1. Y3VPt12 (P4/mmm): r2SCAN average atomic basin volume of yttrium from Bader analysis 12.1 Å³, average atomic basin volume of vanadium from Bader analysis 9.3 Å³, average atomic basin volume of platinum from Bader analysis 18.3 Å³
2. C8H10CuN8O6 (P-1): r²SCAN+rVV10 N 2p orbital occupancy per atom 3.3, centroid of the occupied N 2p PDOS (E_VBM = 0) -5.44 eV, H 1s orbital occupancy per atom 0.6, centroid of the occupied H 1s PDOS (E_VBM = 0) -6.71 eV
3. BCa2Ge2Ir2 (C2/m): r2SCAN Ir 5d orbital occupancy per atom 8.1, mean energy of the filled iridium 5d states measured from the Fermi level -3.69 eV, Ge 4s orbital occupancy per atom 1.5, mean energy of the filled germanium 4s states measured from the Fermi level -9.21 eV, Ge 4p orbital occupancy per atom 3.2, mean energy of the filled germanium 4p states measured from the Fermi level -3.61 eV
4. Ti2IrAl3 (P63/mmc): r²SCAN+SOC MAE per unit volume 2.39 MJ/m³, E_MCA 0.69 meV per magnetic atom, μ₀H_a 21 T, dimensionless magnetic hardness (κ) 6.07, theoretical maximum energy product 16 kJ/m³, spin magnetization 0.29 T
5. cobalt manganese oxide CoMnO3 (C2/m): r²SCAN+U effective density of states in the valence band at 300 K 2.3e+20 cm⁻³, VB1–VB2 splitting in the spin channel of the VBM 0.07 eV, absolute energy difference between the majority- and minority-spin VBMs 0.15 eV
6. Ca2YTaO6 (Pc): r2SCAN K/μ 1.90, longitudinal wave speed c_L 6.24 km s⁻¹, shear-wave speed c_s 3.47 km s⁻¹, mean acoustic wave velocity 3.87 km s⁻¹, θ_D 489 K, minimum lattice thermal conductivity 1.3 W/(m·K)
7. WMoCo6 (Pmm2): r2SCAN Co–Co nearest-neighbor distance 2.46 Å, distance between the nearest molybdenum and cobalt atoms 2.53 Å, distance between the nearest tungsten and cobalt atoms 2.54 Å
8. Ti-Ni-Ru-Ga compound TiNiRuGa (F-43m): r2SCAN orbital-resolved DOS at E_F for Ti 3d (eV⁻¹ per Ti atom) 0.66, orbital-resolved DOS at E_F for Ni 3d (eV⁻¹ per Ni atom) 0.61, orbital-resolved DOS at E_F for Ru 4d (eV⁻¹ per Ru atom) 0.47, orbital-resolved DOS at E_F for Ga 4s (eV⁻¹ per Ga atom) 0.016, orbital-resolved DOS at E_F for Ga 4p (eV⁻¹ per Ga atom) 0.23
9. Ta-Ni-Ga compound Ta6NiGa2 (P-62m): r2SCAN absorptive part of the interband relative permittivity at 3 eV 18, absorptive part of the interband relative permittivity at 5 eV 12
10. GeO5Sc2 (C2/c): r2SCAN C11 287 GPa, C12 116 GPa, C13 83.8 GPa, C22 256 GPa, C23 99.2 GPa, C33 251 GPa
11. Cr-Cu-Au compound CrCuAu6 (P4/mmm): r2SCAN maximum ρλ over the transport axes 15.1 ×10⁻¹⁶ Ω m², spin polarization of the current -9 %
12. GeHgK2Se4 (I-42m): r²SCAN+rVV10 effective mass of conduction electrons within the a–b plane 0.47 m_e, electron effective mass along the c axis 0.40 m_e
13. Ba-Cu-Al compound BaCuAl2 (Cmcm): r2SCAN C11 117 GPa, C12 26.9 GPa, C13 28.4 GPa, C22 75.1 GPa, C23 25.8 GPa, C33 101 GPa
14. ZrTi3 (Cmcm): r2SCAN C11 169 GPa, C12 79.4 GPa, C13 74.9 GPa, C22 171 GPa, C23 70.7 GPa, C33 183 GPa
15. Cl5Cs3I2Sr2 (I4/mmm): r²SCAN+rVV10 I quadrupolar coupling constant C_Q (absolute value) 51.4 MHz, highest zero-field quadrupole resonance frequency of the I nuclei 15.4 MHz
16. lithium strontium niobium nitride Li3Sr2NbN4 (Pnnm): r2SCAN C44 43.6 GPa, C55 64.3 GPa, C66 54.5 GPa
17. P2SbTi5 (I4/mcm), Mössbauer signal from 121Sb nuclei: r2SCAN Sb Mössbauer isomer shift with respect to InSb 2.54 mm/s, antimony nuclear quadrupole coupling e²Qq -3.08 mm/s, principal component of the electric field gradient at the antimony site 7.02 ×10²¹ V/m², EFG asymmetry (Sb) 0.00
18. potassium sodium yttrium iodide K2NaYI6 (R3): r²SCAN+rVV10 K 3p orbital occupancy per atom 6.0, centroid of the occupied K 3p PDOS (E_VBM = 0) -12.61 eV, Y 4d orbital occupancy per atom 1.8, I 5p orbital occupancy per atom 5.5, centroid of the occupied I 5p PDOS (E_VBM = 0) -1.04 eV
19. IrGa3 (Cmcm): r2SCAN orbital-resolved DOS at E_F for Ir 5d (eV⁻¹ per Ir atom) 0.32, orbital-resolved DOS at E_F for Ga 4s (eV⁻¹ per Ga atom) 0.053, orbital-resolved DOS at E_F for Ga 4p (eV⁻¹ per Ga atom) 0.22
20. Nb-V-Pd compound NbVPd (P-1): r2SCAN V–V nearest-neighbor distance 2.51 Å, Pd–Pd nearest-neighbor distance 2.65 Å, distance between the nearest niobium and vanadium atoms 2.68 Å
21. C26H36CoN2O14 (P-1): r²SCAN+rVV10 average atomic basin volume of nitrogen from Bader analysis 15.3 Å³, average atomic basin volume of hydrogen from Bader analysis 4.1 Å³, average atomic basin volume of cobalt from Bader analysis 9.3 Å³, average atomic basin volume of carbon from Bader analysis 9.7 Å³, average atomic basin volume of oxygen from Bader analysis 16.6 Å³
22. cesium gadolinium selenide CsGdSe4 (P4/nbm): r²SCAN+rVV10 principal component of the electric field gradient at the cesium site -10.0 ×10²¹ V/m², EFG asymmetry (Cs) 0.00, Cs quadrupolar coupling constant C_Q (absolute value) 0.833 MHz, highest zero-field quadrupole resonance frequency of the Cs nuclei 0.178 MHz, principal component of the electric field gradient at the gadolinium site 3.26 ×10²¹ V/m², EFG asymmetry (Gd) 0.00
23. cobalt palladium telluride Co2PdTe4 (Fd-3m): r2SCAN bulk elastic modulus 88 GPa
24. SiO2 (C2/m): r²SCAN shifted to the HSE06 gap refractive index in the long-wavelength limit 1.36, high-frequency relative permittivity 1.86, index of refraction at 589 nm 1.37, long-wavelength Δn 0.002, birefringence value (Δn) at λ = 589 nm 0.002, ν_d 86 [experiment: SiO2 (amorphous): refractive index = 1.458 (fibre core), electronic permittivity = 2.25; SiO2 (phase not stated): size of the birefringence = 0.009]